Simulation summary

r²SCAN run on YScMnNiIr [Pnma] finished: average volume per atom = 18.1 Å³/atom
r²SCAN run on CuNiF7 [C2/c] finished: average volume per atom = 12.6 Å³/atom
r²SCAN run on BaAg2Te2O8 [P1] finished: mass density = 5.97 g/cm³, cohesive energy per atom = 3.93 eV/atom
GGA-PBEsol run on perovskite CaNbO3 finished: bulk modulus K = 176 GPa
r2SCAN+rVV10 run on GdBi3O6 [P2/c] finished: maximum local magnetic moment = 6.88 μ_B, volume magnetization μ0M = 0.00 T, energy of the lowest non-ferromagnetic order relative to the ferromagnetic state = -1 meV per magnetic atom
r²SCAN run on MnGaB [Pmmm] finished: E_form = -0.23 eV/atom
r²SCAN run on Rb2W2O3(O2)4·3H2O [P-1] finished: bulk modulus K = 25 GPa
r2SCAN+U run on BaFe4O4(AsO4)2 [R3m] finished: E_form = -1.78 eV/atom
r²SCAN run on NaMnGe [P4/nmm] finished: bulk modulus K = 34 GPa
r²SCAN run on Cs2AgScF6 [Fm-3m] finished: E_form = -3.21 eV/atom
r²SCAN run on BaCu2S2 [P2_1/c] finished: theoretical Eg = 0.73 eV [experiment: BaCu2S2 (α, Pnma): band gap = 2.3 eV]
r²SCAN run on K2O [Fddd] finished: theoretical Eg = 2.23 eV